scandium orthoaluminate (space group R3c) by MACE-MPA-0 (machine-learned potential) → bulk modulus B 180 GPa [measured: ScAlO3 (orthorhombic perovskite, Pnma): bulk modulus 232 GPa (298 K)]
Cd4SSe2Te (space group I-42m) by PET-OMat-S (machine-learned potential) → bulk modulus B 44 GPa
B2CMg2 (space group C2/m) by r²SCAN → bulk modulus B 78 GPa
Ir2O8TaV (space group Immm) by SevenNet-0 (machine-learned potential) → bulk modulus B 215 GPa
HfPb2 (space group Cmcm) by MACE-MPA-0 (machine-learned potential) → bulk modulus B 67 GPa
Cu2LaLuO2Te2 (space group P4mm) by PBEsol → bulk modulus B 81 GPa
NbVRh2Pt2Zn2 (space group C222) by PBEsol (remark: doubtful: it relaxed to a cell whose proportions differ from the given one's by over 8%) → bulk modulus B 234 GPa
Na2Rb2SeTe (space group P4mm) by PBEsol → bulk modulus B 19 GPa
CaPb2SnTe4 (space group P2/m) by optPBE-vdW → bulk modulus B 38 GPa
Al2LaNi2Sc (space group P-3m1) by PBEsol → bulk modulus B 85 GPa
Al2GaIn3Sb6 (space group Cm) by PBEsol → bulk modulus B 47 GPa
HfNi2Ge (space group P63/mmc) by PBEsol → bulk modulus B 186 GPa
Bi2FO4Sc (space group C2/m) by PBEsol → bulk modulus B 109 GPa
AuBi4In3 (space group I-42m) by PBEsol → bulk modulus B 39 GPa
Ga2Al2As3Sb (space group C2) by PET-OMAD-S+D3(BJ) (machine-learned potential) → bulk modulus B 66 GPa
B2Cr2In (space group Cmmm) by HSE06 → bulk modulus B 209 GPa
GaAlPSb (space group R3m) by PBEsol → bulk modulus B 66 GPa
Cu4K2Na2Se3Te (space group Cm) by PBEsol → bulk modulus B 39 GPa
HfSe2SnTe2 (space group Pm) by rVV10 → bulk modulus B 27 GPa
CN3Nb2Ti2 (space group P2/m) by PBEsol → bulk modulus B 308 GPa
BaAl2Ge2O8 (space group P-3) by rigid-ion Morse (force field) → bulk modulus B 70 GPa
AlF6Li2 (space group P-3m1) by SevenNet-l3i5 (machine-learned potential) → bulk modulus B 26 GPa
SrCu2P4 (space group I4/mmm) by PBEsol → bulk modulus B 90 GPa
Bi2Cl2STe (space group P3m1) by rVV10 → bulk modulus B 27 GPa